DFT results

hexagonal ordered In1.5Al0.5O3 (#187), (11-20)-oriented surface, thickness t = 3.4 Å by HISS -> conduction band minimum below the vacuum level 4.17 eV
Ga2V2O7 (C2/m), (010) surface, 4.3 Å film by HISS (remark: doubtful) -> ionization potential (IP) 6.95 eV
scheelite-type ScVO4 (I41/a), Zn substituting for Sc, 1 in 10 by BEEF-vdW (remark: doubtful) -> net spin magnetic moment per cell 0.007 μB, largest local spin magnetic moment μ_spin 0.000 μB
YV6Sn6 (P6/mmm), Bi substituting for Sn (6-fold site), 1 in 18 by DFT-HSE06 -> electronic DOS in a window of about ±0.4 eV centered on the Fermi energy 0.379 states/eV per atom
hexagonal Y3Sc2Sb3 (#193) by EV93 -> electronic DOS in a window of about ±0.4 eV centered on the Fermi energy 0.804 states/eV per atom
monoclinic AsS2 (#5), nanosheet, layer count 2 by HISS (remark: doubtful: the cells may differ in a second way, such as a distortion that only some of them made, so their differences needn't come from the stated change) -> ionization potential (IP) 6.55 eV
BaMg2 (P63/mmc) by DFT-PBEsol -> electronic DOS in a window of about ±0.4 eV centered on the Fermi energy 0.842 states/eV per atom
BaSnTi2O6 (P4mm), F substituting for O (site 4 of 4), 1 in 24 by DFT-PBEsol -> substitution energy E_sub -0.32 eV
orthorhombic W3NbMo2Pt2 (#24) by DFT-r2SCAN -> electronic DOS in a window of about ±0.4 eV centered on the Fermi energy 0.822 states/eV per atom
trigonal ordered AlP0.25As0.25Sb0.5 (#156), (11-20)-oriented surface, thickness t = 4.1 Å by DFT-PBEsol -> specific surface energy 0.54 J m-2
cubic HfPtCuIn (#216), (110)-oriented surface, thickness t = 9.1 Å by HSEsol+SOC (remark: doubtful: it includes the strain energy of another functional's geometry) -> specific surface energy 1.82 J m-2
monoclinic VWAs8 (#5) by r²SCAN+SOC (remark: doubtful: it includes the strain energy of another functional's geometry) -> mixing energy relative to WAs4 and VAs4 in the C2/c structure -6.431 meV/atom
Cu10In5B5AsS19 (P1) by r²SCAN+rVV10 -> largest local spin magnetic moment μ_spin 0.146 μB
orthorhombic CuBiHfS4 (#74), Hf_{Bi} (q = 0), 28-atom host supercell, chemical potentials taken from the elemental phases by DFT-r2SCAN -> E_form -3.65 eV
trigonal GaAl2P3 (#156), Ge_{Ga} (site 2 of 2), 1 in every 8 substituted by DFT-HSE06 (remark: doubtful: it includes the strain energy of another functional's geometry) -> substitution energy E_sub 1.88 eV
LuCuO2 (R-3m), (11-20) surface, 6.8 Å film by r²SCAN+rVV10 -> conduction band minimum below the vacuum level 2.03 eV
Zr6Ni2Si5Ge (P1), middle pair by DFT-r2SCAN (remark: doubtful: the reference from which the result counts may be unsound) -> pairwise interaction energy ΔE_int (positive = repulsive) 0.120 eV
tetragonal TiNi4 (#87), (110)-oriented surface, thickness t = 4.0 Å by DFT-PBEsol -> vacuum work function 4.69 eV
trigonal ordered Zr0.5Ti0.5N (#164) by DFT-PBEsol -> cell volume per atom 10.5 Å^3/atom
monoclinic Sr5N2Se2 (#12) by DFT-PBEsol -> transverse elastic wave velocity in the polycrystal 2.264 km s⁻¹, elastic Debye temperature θ_D 254.8 K
Bi2Sb2S3Te3, neutral Te vacancy (6-fold site) in a sheet, 20-atom cell by r²SCAN+rVV10 -> calculated largest gap near E_F 0.637 eV, calculated highest occupied to lowest unoccupied eigenvalue gap 0.100 eV
Ca2PdZn7 (C222) by DFT-HSE06 (remark: doubtful) -> electronic DOS in a window of about ±0.4 eV centered on the Fermi energy 0.328 states/eV per atom
tetragonal Ta3Nb4Fe (#123), Mo_{Nb} (14-fold site), 1 in every 16 substituted by DFT-PBEsol -> electronic DOS in a window of about ±0.4 eV centered on the Fermi energy 1.081 states/eV per atom, spin polarization near the Fermi level 4.40 %, net spin magnetic moment per cell 2.296 μB, largest local spin magnetic moment μ_spin 1.131 μB
CdHgTe2 (Pnma), (001) surface, 6.0 Å film by DFT-HSE06 -> conduction band minimum below the vacuum level 3.78 eV
orthorhombic Hf2TaCo4Ge2Si2 (#44) by DFT-PBEsol -> cell volume per atom 13.6 Å^3/atom
trigonal CoSi4 (#152), Ir_{Co}, 1 in every 6 substituted by r²SCAN+rVV10 -> substitution energy E_sub -0.73 eV
tetragonal VNi2Al3 (#123), (110)-oriented surface, thickness t = 5.9 Å by DFT-r2SCAN (remark: doubtful) -> mean nearest-neighbour distance 2.441 Å, slab thickness d between the centres of the outermost atoms 4.387 Å, shortest nearest-neighbor distance 2.372 Å
trigonal Bi4As2S3 (#164), As_{Bi} (q = 0) (3-fold site), 36-atom host supercell, chemical potentials taken from the elemental phases by r²SCAN+D4 -> E_form 0.79 eV
tetragonal Ti3Bi (#140) by DFT (LDA) -> calculated energy gap 0.00 eV [observed: Ti3Bi (phase not stated): band gap = 0 eV (a metal, no gap)]
orthorhombic La2Ni2Ga (#65), (100)-oriented surface, thickness t = 9.8 Å by r²SCAN+SOC -> vacuum work function 2.95 eV
Ti2AlC MAX phase (#194), Pt_{Ti}, with 25% platinum by DFT-PBEsol -> electronic DOS in a window of about ±0.4 eV centered on the Fermi energy 0.520 states/eV per atom
Ti2ZrMoSe8 (C2/m) by PBEsol+DMFT -> largest paramagnetic-state d-shell local moment at long times 1.188 μB, max. d-shell μ_inst 2.103 μB